Within r2SCAN+rVV10, CsRuRhP2 (I-4m2) is found to have a magnetic moment of 0.00 μB per atom.
Within r²SCAN, orthorhombic Ba$_2$Pt$_2$H (Pmmn) is found to have a magnetic moment of 0.00 μB per atom.
tetragonal BaSbO$_2$I (P4/nmm) was studied in r2SCAN+rVV10, where its magnetic moment equals 0.00 μB per atom.
Within r2SCAN+rVV10, tetragonal ZnBeTe$_2$ (P$\bar{4}$m2) is found to have a magnetic moment of 0.00 μB per atom.
triclinic K$_5$Na(IO$_3$)$_6$ (P1) was studied in r²SCAN, where its magnetic moment equals 0.00 μB per atom.
hexagonal CsLa$_2$Au$_3$Ge$_3$ (P$\bar{6}$m2) was studied in PBE, where its magnetic moment equals 0.00 μB per atom.
Within r²SCAN, aluminate sodalite Ca$_4$Al$_6$O$_{12}$Te is found to have a magnetic moment of 0.00 μB per atom.
HoNi₄Sb₂ (P4₂/mnm, no. 136) was studied in r²SCAN (remark: 4f moments left out), where its magnetic moment equals 0.00 μB per atom.
Within r²SCAN, h-ZrRuP is found to have a magnetic moment of 0.00 μB per atom.
GdZnGa (P-6m2) was studied in r²SCAN, where its magnetic moment equals 2.53 μB per atom.
orthorhombic ReO$_3$Br (Pmn2$_1$) was studied in r2SCAN+rVV10, where its magnetic moment equals 0.00 μB per atom.
Within r²SCAN, rhombohedral Nd$_3$YTi$_4$O$_{14}$ (R$\bar{3}$m) (remark: 4f moments left out) is found to have a magnetic moment of 0.00 μB per atom.
Within r²SCAN, orthorhombic BaCeO$_3$ (Pnma) is found to have a magnetic moment of 0.00 μB per atom.
monoclinic Li$_4$Ca$_3$Si$_2$N$_6$ (C2/m) was studied in r²SCAN, where its magnetic moment equals 0.00 μB per atom.
Within r²SCAN, cubic AgTe (Fm$\bar{3}$m) is found to have a magnetic moment of 0.00 μB per atom.
tetragonal AgTaF$_6$ (P4$_2$/mcm) was studied in r²SCAN, where its magnetic moment equals 0.00 μB per atom.